* monoclinic HfO2 (P21/c), In on Hf's site next to Zr on Hf's site, charge -1, atom: O with 1 Zr at 2.01 Å, 1 Hf at 2.09 Å and 1 In at 2.12 Å, 2.0 Å from the defect: DFT (r2SCAN) O Bader charge q (ground state) -1.28 e, O Bader charge variation ΔQ with respect to the perfect lattice 0.01 e